{"formula": "H2 on a (2×2)-O overlayer at fcc hollows on Ir(111), θ_O = 1/4 ML", "case": "coverage 0.98 per nm², reacted: split into 2 × H (on Ir), 1 H-H bond opened", "xc": "RPBE", "shortest H-Ir bond length between adsorbate and surface [Å]": 1.59}